Simulation summary

Nb2WAu (No. 65) by r²SCAN => formation enthalpy -0.09 eV per atom